Calculated properties

interstitial H in amorphous In-Ga-Zn oxide (In:Ga:Zn = 4:2:3) (mean over sites) was studied in HSE06 (remark: a learned potential made the glass; not checked against measurements; some of its traps are shallow in r2SCAN, and may ionise in a larger cell), where its energy change from the hydride to a hydroxyl with two neighboring trapped electrons at charge -1 equals -0.45 eV.
H interstitial in amorphous In-Ga-Zn-O (In:Ga:Zn = 1:1:4) (mean over sites) was studied in HISS (remark: a learned potential made the glass; not checked against measurements; some of its traps are shallow in r2SCAN, and may ionise in a larger cell), where its energy change from the hydride to a hydroxyl with two neighboring trapped electrons at charge -1 equals -0.34 eV.